DFT results

SG4 run on Hg₄Se₃Te (space group R3m, rhombohedral), (11-20) biaxial strain, ε = +2.4% finished: total energy per atom referenced to zero strain = 7.400 meV atom⁻¹, average in-plane stress (tensile positive) = 1.675 GPa
DFT-PBEsol run on NaYSSe (space group R3m, rhombohedral) finished: bulk modulus K = 45 GPa
WC run on Ti₃Si (space group I4/mmm, tetragonal) finished: E_form = -0.46 eV per atom
r2SCAN+rVV10 run on TaPd₂ (space group Immm, orthorhombic), (100) biaxial strain, ε = -0.75% finished: density of states within about 0.2 eV of the Fermi energy = 0.546 states/eV per atom, average Fermi velocity = 5.359 10⁵ m/s, total energy per atom referenced to zero strain = 1.929 meV atom⁻¹, average in-plane stress (tensile positive) = -2.420 GPa
r2SCAN+D3(BJ) run on InGaI₆ (space group C2, monoclinic), cell parameters taken from InGaAt₆ finished: lowest q = 0 optical phonon frequency ν_opt (minus sign if imaginary) = 40.70 cm^-1
MS1 run on CaIr2SiGe (space group I4mm), -1% biaxial strain in the (100) plane finished: density of states within about 0.2 eV of the Fermi energy = 0.262 states/eV per atom, total energy per atom referenced to zero strain = 2.958 meV atom⁻¹, average in-plane stress (tensile positive) = -2.822 GPa
DFT (LDA) run on LiCdTeI (space group R3m, rhombohedral) finished: θD from elastic constants = 132.9 K
DFT (r2SCAN) run on In₄AlSb₃P₂ (space group Cm, monoclinic), (001) biaxial strain, ε = +1% finished: cell parameter a = 22.94 Å, lattice constant b = 4.445 Å, cell length c = 6.147 Å, calculated density = 5.022 g cm⁻³, mean nearest-neighbor separation = 2.591 Å, shortest Al–X distance (X in the first shell) = 2.377 Å
AM05 run on Na2LaO6I (space group R-3) finished: theoretical smallest direct gap = 2.998 eV
DFT (r2SCAN) run on SnSi3 (space group Cm), -1.5% biaxial strain in the (001) plane (remark: without LO-TO splitting) finished: highest-frequency Γ mode without LO–TO splitting = 504 cm^-1
DFT (r2SCAN) run on Ti6Nb2CN (space group Fm-3m) finished: density of states within about 0.4 eV of the Fermi energy = 0.748 states/eV per atom, highest zone-center phonon frequency of the computed cell = 603.4 cm^-1, energy of mixing ΔE_mix (reference states: Ti₃NbN and Ti₃NbC, both in space group Pm-3m) = -9.05 meV atom⁻¹
DFT (r2SCAN) run on lutetium orthoniobate (LuNbO₄) (space group Pban, orthorhombic) finished: lowest q = 0 optical phonon frequency ν_opt (minus sign if imaginary) = 88.54 cm^-1